Simulation summary

reaction Ir(acac)* + H* → Ir* + Hacac* on Ir(211), Hacac: acetylacetone (enol), acac: acetylacetonate / rev-vdW-DF2 (remark: a much lower path may exist; DFT didn't follow the whole path) / TS Ir···O distance (bond cleavage): 2.10 angstrom / O···H distance in the TS geometry (bond making): 3.98 angstrom / magnitude of the TS imaginary frequency with the slab atoms held fixed: 41 1/cm / net QTAIM charge on the adsorbate in the transition state: -0.46 e / zero-point energy correction to the forward activation energy: -0.05 eV